We ran vdW-DF-C09 on the ReRu (10-10) surface (R-3m, no. 166) (3.9 Å thick) and found that its work function is 4.61 eV.